Computed values

formula, system, theory, remark, "average site energy over all O sites, referenced to the lowest-energy configuration found, q = +1 [eV]", "standard deviation of the energy distribution over all O sites, +1 charge state [eV]"
interstitial H in amorphous In-Hf oxide (In:Hf = 5:1), 155-atom sample no. 6, r2SCAN, a learned potential made the glass; not checked against measurements, 1.14, 0.38